Calculated properties

formula; symmetry; system; functional; remark; result; experiment
ScAlN2; R3m; S substituting for N (next to 4 Sc), 1 in 16; B3LYP; -; "theoretical largest Eg near the Fermi energy 2.115 eV; theoretical highest occupied to lowest unoccupied eigenvalue gap 1.711 eV; cell spin magnetic moment 1 μB; maximum local spin moment 0.112 μB"; -
Ni₉VSc₂; P4/mmm, No. 123; substitutional W impurity at the vanadium site, substitution level 1/4; N12; doubtful: it includes the strain energy of another functional's geometry; substitution energy E_sub 0.4 eV; -
ZnRu₂Nb; Immm, No. 71; -; PET-OMAD-S (machine-learned potential); -; bulk modulus K 221 GPa; -
Al₆Pt₄Ca; P6̄m2, No. 187; substitutional Hg impurity at the Al site (5-fold site), substitution level 1/18; optB88-vdW; -; density of states within about 0.4 eV of the Fermi energy 0.352 states/eV per atom; -
AgKC₂; P4/mmm, No. 123; (110)-oriented surface, thickness t = 9.0 Å; DFT-HSE06; -; theoretical band gap 3.5 eV; -
VRu4Ge3; I4/mmm; -; DFT-HSE06; -; theoretical band gap 0.0 eV; -
wurtzite zinc telluride; P6₃mc, No. 186; substitutional Bi impurity at the Zn site, substitution level 1/18; DFT-PBEsol; -; substitution energy E_sub 2.4 eV; -
Sn₃InSe₄; P4/mmm, No. 123; (110)-oriented surface, thickness t = 8.9 Å; DFT-PBEsol; -; density of states within about 0.2 eV of the Fermi energy 0.249 states/eV per atom; -
Sc₄YMgSe₈; R3m, No. 160; neutral Sc vacancy defect (4-fold site), 28-atom supercell; DFT-PBEsol; -; density of states within about 0.4 eV of the Fermi energy 0.320 states/eV per atom; -
alpha-gallia; R3̄c, No. 167; (112̄0)-oriented surface, thickness t = 5.0 Å; DFT-r2SCAN; -; E_vac − E_CBM 5.0 eV; Ga2O3 (C2/m): electron affinity 4 eV (approximate)
NbHf₃N₄; R3̄m, No. 166; substitutional Ta impurity at the Nb site, substitution level 1/4; HISS; -; density of states within about 0.4 eV of the Fermi energy 0.253 states/eV per atom; -
NiCs₂BrCl₅; I4mm, No. 107; substitutional I impurity at the Cl site (site 1 of 2), 5% I doping; DFT-r2SCAN; -; "lattice parameter along the a axis 7.455 Å; cell length c 9.912 Å; average distance from the dopant site to its nearest neighbor 2.620 Å; relative change in volume per atom 1.275 %"; -
PtHf₄Se₆Te₄; P3m1, No. 156; neutral Pt antisite on the Se site (site 4 of 6), 45-atom supercell; HSE06+D3(BJ); doubtful: the average over energy may be far from the value at the Fermi level itself, and can even change the other way; density of states within about 0.4 eV of the Fermi energy 0.083 states/eV per atom; -
NbMo4; Fmmm; (010) surface, 4.5 Å film; DFT-r2SCAN; -; E_surf 2.8 J/m²; -
Ga₅RuU; P4/mmm, No. 123; substitutional Au impurity at the Ru site, 25% Au doping; DFT-r2SCAN; "not the ground state; doubtful: the cells may be in different spin or electronic states, so their differences needn't come from the stated change"; cell spin magnetic moment 0.190 μB; -
GaTi₃; Pmmn, No. 59; (100)-oriented surface, thickness t = 6.9 Å; DFT-PBEsol; -; E_surf 2.1 J/m²; -